| Crystal | Case | Theory | ⁶⁷Zn electric quadrupole coupling e²qQ/h [MHz] | Quadrupolar asymmetry parameter η_Q | Spin-up minus spin-down electron count in the atom's Voronoi cell [electrons] | N_s↑ − N_s↓ in the atom's PAW sphere [electrons] | Site-projected net spin of p character (PAW sphere) [electrons] | Atomic d spin population ρ_d (PAW sphere) [electrons] |
|---|---|---|---|---|---|---|---|---|
| zincite (ZnO) | Pd-on-Zn substitution, charge +1, spin 3/2, about C3v symmetry, nucleus: Zn with 4 O at 1.95 to 2.01 Å, 3.3 Å from the atom with the most spin, mean of 6 alike | HSE | 10.3 | 0.30 | 0.005 | -0.001 | -0.001 | 0.007 |